{"compound": "3R-molybdenum disulfide", "system": "Zn(Mo) center", "method": "hybrid DFT (HSE06)", "distance from the Zn atom to its nearest neighbour, S (charge 0) [Å]": 2.46, "displacement of the Zn atom from the lattice site (charge 0) [Å]": 0.06, "distance from the Zn atom to its nearest neighbour, S (charge -1) [Å]": 2.46, "displacement of the Zn atom from the lattice site (charge -1) [Å]": 0.03, "distance from the Zn atom to its nearest neighbour, S (charge -2) [Å]": 2.46, "displacement of the Zn atom from the lattice site (charge -2) [Å]": 0.05}